First-principles data

YHfN₂ (R-3m) by PBEsol+SOC → calculated electronic band gap 0.00 eV
Sc₂S₃ (Fddd) by TASK → calculated electronic band gap 1.97 eV; vs experiment: band gap 2.8 eV
Mo4GaTe4Se4 (F-43m), +0.75% biaxial strain in the (001) plane by HSE06 → total magnetic moment per atom 0.08 μ_B/atom
ramsdellite TiO₂, [010] axis strained by +3%, remaining dimensions unchanged by HSE06 → mean distance to the closest neighbouring atom 1.889 Å, shortest Ti nearest-neighbour distance 1.874 Å, longest Ti–neighbour distance in the first coordination sphere 2.039 Å